[r2SCAN] MnGa4 (space group Im-3m), (110) surface, ending in 2 Ga over MnGa2: work function φ = 4.18 eV
[r2SCAN] FeNb₃S₆ (space group P6₃22, No. 182), (101̄0) facet, outermost layer Nb₂S₄, subsurface FeNb₂S₄: work function φ = 4.37 eV
[r2SCAN] La₂Mn₃Cu₉P₇ (space group P6̄, No. 174), (101̄0) facet, outermost layer MnP, subsurface Mn: work function φ = 3.97 eV
[r2SCAN] Mg₄Rh₇P₆ (space group Im3̄m, No. 229), (1 1 0) facet, outermost layer a half-occupied layer of Rh, subsurface Mg₂RhP₂: work function φ = 3.85 eV